Hf$_{3}$SnO$_{8}$ (Amm2)
functional: HSEsol
theoretical minimum direct band gap: 4.596 eV

Sn3Si5 (Amm2)
functional: PBE0
theoretical minimum direct band gap: 1.082 eV